Q: What does r2SCAN+rVV10 give for CsCdAl3Sn2Ge6Te4 in R-3m, No. 166?
A: The calculated band gap is 0.60 eV.

Q: What does HSE06 give for BiRu3O9 in R-3, No. 148?
A: The calculated band gap is 1.72 eV.